DFT results

Nb4Ru in C2/m, (100) surface, 12.9 Å film / WC / density of states within about 0.2 eV of the Fermi level: 0.964 states/eV per atom
Mg6Pd2Cu in P-3m1 / r2SCAN+SOC / density of states within about 0.2 eV of the Fermi level: 0.344 states/eV per atom
YSc2S3 in P-3m1 / BEEF-vdW / density of states within about 0.2 eV of the Fermi level: 0.509 states/eV per atom
(010)-oriented NiSbAs surface in Pmn2_1, no. 31, 9.8 Å thick layer / r²SCAN / density of states within about 0.2 eV of the Fermi level: 0.275 states/eV per atom
Sc2As in P4/nmm, (100) surface, 11.8 Å film / HISS+SOC / density of states within about 0.2 eV of the Fermi level: 0.713 states/eV per atom
Mg2CuAl, (0001) film, about 13 Å thick (on the ordered crystal's own axes) / r²SCAN / density of states within about 0.2 eV of the Fermi level: 0.320 states/eV per atom
Ca2Cu3, thin (10-10)-oriented layer, around 11 angstroms thick, outermost calcium swapped out for strontium / HISS (remark: doubtful) / density of states within about 0.2 eV of the Fermi level: 0.487 states/eV per atom
(010)-oriented Sc2CuGe2 surface in C2/m, no. 12, 8.1 Å thick layer / vdW-DF3-opt1 / density of states within about 0.2 eV of the Fermi level: 0.807 states/eV per atom
(110)-oriented Ti3CuZn2 surface in P4/mmm, no. 123, 3.9 Å thick layer / HSE03 / density of states within about 0.2 eV of the Fermi level: 1.293 states/eV per atom
(10-10)-oriented Sc3RhNi2Sn3 surface in P-62m, no. 189, 12.6 Å thick layer / BEEF-vdW / density of states within about 0.2 eV of the Fermi level: 0.634 states/eV per atom
Ca4Sb2N, thin (100)-oriented layer, film thickness ~10 Å, plane indexed on the ordered lattice / GGA-PBEsol / density of states within about 0.2 eV of the Fermi level: 0.961 states/eV per atom
Mg3La3Au2In in P-62m, (10-10) surface, 19.6 Å film / r²SCAN / density of states within about 0.2 eV of the Fermi level: 0.745 states/eV per atom
Sc2Ag3 in I4/mmm, no. 139 / GGA-PBEsol / density of states within about 0.2 eV of the Fermi level: 0.675 states/eV per atom / shear modulus (Hill average): 34.64 GPa / Young's modulus (Hill average): 92.99 GPa / elastic constant C11: 118.1 GPa / elastic constant C12: 97.61 GPa / elastic constant C13: 79.34 GPa
(0001)-oriented Fe3Si surface in P6_3/mmc, no. 194, 6.1 Å thick layer / vdW-DF-C09 / density of states within about 0.2 eV of the Fermi level: 1.006 states/eV per atom / spin polarisation near the Fermi level: -4.66 % / largest spin moment on one atom: 1.927 μB
(0001)-oriented Pd3Ni surface in P6_3/mmc, no. 194, 8.8 Å thick layer / SCAN+rVV10 (remark: doubtful: the cells may be in different spin or electronic states, so their differences needn't come from the stated change) / density of states within about 0.2 eV of the Fermi level: 0.935 states/eV per atom / spin polarisation near the Fermi level: -52.93 %
BaPdAgZn, thin (11-20)-oriented layer, around 9 angstroms thick, outermost silver swapped out for magnesium / HSE06 (remark: doubtful) / density of states within about 0.2 eV of the Fermi level: 0.415 states/eV per atom